DFT results

calcium metavanadate in #162 / CHGNet 0.3.0 (machine-learned potential) / VRH shear modulus G 18.98 GPa / Young's modulus (Voigt–Reuss–Hill average) 52.70 GPa / C11 148.9 GPa / C12 102.4 GPa / C13 46.02 GPa / C33 84.02 GPa
Ir2CoNiSi2 in #156 / PET-OMat-S (machine-learned potential) / VRH shear modulus G 48.44 GPa / Young's modulus (Voigt–Reuss–Hill average) 136.1 GPa / C11 324.9 GPa / C12 271.2 GPa / C13 165.8 GPa / C33 313.7 GPa
LiInGeS4 in #82 / DFT (PBEsol) / VRH shear modulus G 12.77 GPa / Young's modulus (Voigt–Reuss–Hill average) 33.13 GPa / C11 40.59 GPa / C12 13.28 GPa / C13 25.46 GPa
Y2H2FBr3 in P3m1 / PET-MAD-S 1.6+D3(BJ) (machine-learned potential) / VRH shear modulus G 22.16 GPa / Young's modulus (Voigt–Reuss–Hill average) 54.91 GPa / C11 126.6 GPa / C12 34.07 GPa / C13 7.99 GPa / C33 33.90 GPa
Ga5Al2As5Sb2 in #160 / PET-OMAD-S+D3(BJ) (machine-learned potential) / VRH shear modulus G 34.09 GPa / Young's modulus (Voigt–Reuss–Hill average) 86.78 GPa / C11 113.0 GPa / C12 39.40 GPa / C13 34.80 GPa / C33 129.2 GPa
Ta2P in #140 / PET-MAD-S 1.6 (machine-learned potential) / VRH shear modulus G 101.5 GPa / Young's modulus (Voigt–Reuss–Hill average) 259.4 GPa / C11 356.7 GPa / C12 126.2 GPa / C13 141.1 GPa / C33 247.2 GPa
RuCuZn2 in P4/mmm / PET-OMAD-S (machine-learned potential) / VRH shear modulus G 75.91 GPa / Young's modulus (Voigt–Reuss–Hill average) 197.9 GPa / C11 261.9 GPa / C12 89.77 GPa / C13 148.2 GPa / C33 217.7 GPa
Ga7AlTeSe7 in #156 / MACE-MPA-0+D3(BJ) (machine-learned potential) / VRH shear modulus G 20.37 GPa / Young's modulus (Voigt–Reuss–Hill average) 51.40 GPa / C11 81.15 GPa / C12 24.85 GPa / C13 17.16 GPa / C33 52.11 GPa
rock-salt LaN in Fm-3m / CHGNet 0.3.0 (machine-learned potential) / VRH shear modulus G 35.56 GPa / Young's modulus (Voigt–Reuss–Hill average) 98.69 GPa / C11 173.6 GPa / C12 132.5 GPa / C44 51.32 GPa / ν (Hill average) 0.388
Cs4Rb2SbP in P-6m2 / DFT (PBEsol) / VRH shear modulus G 4.56 GPa / Young's modulus (Voigt–Reuss–Hill average) 12.07 GPa / C11 17.64 GPa / C12 10.87 GPa / C13 4.95 GPa / C33 25.42 GPa
Eu2NiCuAs2 in #187 / MACE-MPA-0 (machine-learned potential) / VRH shear modulus G 37.54 GPa / Young's modulus (Voigt–Reuss–Hill average) 94.74 GPa / C11 143.0 GPa / C12 55.74 GPa / C13 33.24 GPa / C33 89.51 GPa
Hf3W in Immm / PET-OMat-S (machine-learned potential) / VRH shear modulus G 42.86 GPa / Young's modulus (Voigt–Reuss–Hill average) 114.1 GPa / ν (Hill average) 0.331 / longitudinal wave velocity of the polycrystalline aggregate 3.419 km s⁻¹ / transverse sound velocity vt of the polycrystalline aggregate 1.719 km s⁻¹ / elastic Debye temperature θD 209.4 K
MgSc3O in #65 / MACE-MPA-0 (machine-learned potential) / VRH shear modulus G 47.04 GPa / Young's modulus (Voigt–Reuss–Hill average) 119.3 GPa / ν (Hill average) 0.268 / longitudinal wave velocity of the polycrystalline aggregate 6.875 km s⁻¹ / transverse sound velocity vt of the polycrystalline aggregate 3.870 km s⁻¹ / elastic Debye temperature θD 484.5 K
Ru4NiAl5 in #12 / SevenNet-l3i5 (machine-learned potential) / VRH shear modulus G 67.98 GPa / Young's modulus (Voigt–Reuss–Hill average) 184.1 GPa / ν (Hill average) 0.354 / longitudinal wave velocity of the polycrystalline aggregate 6.345 km s⁻¹ / transverse sound velocity vt of the polycrystalline aggregate 3.014 km s⁻¹ / elastic Debye temperature θD 426.4 K
gallium vanadate in #65, fixed GaTaO4 cell / DFT (r2SCAN) / VRH shear modulus G 84.09 GPa / Young's modulus (Voigt–Reuss–Hill average) 204.9 GPa / ν (Hill average) 0.218 / longitudinal wave velocity of the polycrystalline aggregate 7.041 km s⁻¹ / transverse sound velocity vt of the polycrystalline aggregate 4.228 km s⁻¹
MgPt2 in #227 / MACE-MPA-0 (machine-learned potential) / VRH shear modulus G 52.07 GPa / Young's modulus (Voigt–Reuss–Hill average) 140.1 GPa / C11 193.9 GPa / C12 128.6 GPa / C44 71.23 GPa / ν (Hill average) 0.345
HfTi7N8O4 in #44 / DFT (PBEsol) / VRH shear modulus G 43.89 GPa / Young's modulus (Voigt–Reuss–Hill average) 121.5 GPa / ν (Hill average) 0.384 / longitudinal wave velocity of the polycrystalline aggregate 7.635 km s⁻¹ / transverse sound velocity vt of the polycrystalline aggregate 3.311 km s⁻¹
BiIn2FeO6 in #146 / DFT (PBEsol) (remark: not the ground state) / VRH shear modulus G 51.95 GPa / Young's modulus (Voigt–Reuss–Hill average) 140.4 GPa / C11 259.9 GPa / C12 147.8 GPa / C13 114.2 GPa / C33 180.9 GPa
Mo2Al3 in #139 / MACE-MPA-0 (machine-learned potential) / VRH shear modulus G 49.55 GPa / Young's modulus (Voigt–Reuss–Hill average) 134.7 GPa / C11 209.0 GPa / C12 192.0 GPa / C13 97.08 GPa / C33 246.5 GPa
PtFeNi4 in #47 / MACE-MPA-0 (machine-learned potential) / VRH shear modulus G 92.24 GPa / Young's modulus (Voigt–Reuss–Hill average) 241.1 GPa / ν (Hill average) 0.307 / longitudinal wave velocity of the polycrystalline aggregate 5.439 km s⁻¹ / transverse sound velocity vt of the polycrystalline aggregate 2.871 km s⁻¹ / elastic Debye temperature θD 417.3 K
Mn3Pt4In in #139 / MACE-MPA-0 (machine-learned potential) (remark: not the ground state) / VRH shear modulus G 50.83 GPa / Young's modulus (Voigt–Reuss–Hill average) 138.8 GPa / C11 246.1 GPa / C12 107.2 GPa / C13 163.3 GPa / C33 192.0 GPa
CsRbNiC2 in #187 / MACE-MPA-0 (machine-learned potential) / VRH shear modulus G 13.64 GPa / Young's modulus (Voigt–Reuss–Hill average) 35.20 GPa / ν (Hill average) 0.290
Y2SiSe in #166 / MACE-MPA-0 (machine-learned potential) / VRH shear modulus G 40.42 GPa / Young's modulus (Voigt–Reuss–Hill average) 99.82 GPa / C11 106.9 GPa / C12 32.28 GPa / C13 43.36 GPa / C33 114.4 GPa
CdGeCl6 in R-3 / DFT (r2SCAN) / VRH shear modulus G 17.36 GPa / Young's modulus (Voigt–Reuss–Hill average) 44.04 GPa / C11 49.14 GPa / C12 15.28 GPa / C13 23.50 GPa